Computed values

At the PBEsol level, a neutral Ca vacancy in CaC6 (space group P63/mmc) (42-atom cell, Ca-rich) (remark: doubtful) shows a formation energy of 0.91 eV.